Simulation summary

Pt2CuLi (Pmmm), on the lattice of Pt2CuZn | DFT (PBEsol) | density of states within about 0.2 eV of the Fermi level 0.822 states/eV per atom | mean Fermi velocity 3.605 10⁵ m/s | Drude plasma energy (mean over directions) 6.013 eV | resistivity times mean free path, ρλ (mean over directions) 8.230 10⁻¹⁶ Ω m²